Calculated properties

Rb2Se5V (C2)
functional: DFT-r2SCAN
remark: not the ground state
net magnetic moment: 0.1 μB per atom

Sn2V (0001) surface (P6222), 7.3 Å film
functional: DFT-r2SCAN
net magnetic moment: 1.0 μB per atom